First-principles data

| Crystal | Symmetry | Case | Functional | Remark | Average volume per atom [Å3/atom] |
|---|---|---|---|---|---|
| Cr4CoRh | Pmma | 2 + 2 superlattice | DFT-r2SCAN | doubtful: the cells may be in different spin or electronic states, so their differences needn't come from the stated change | 11.9 |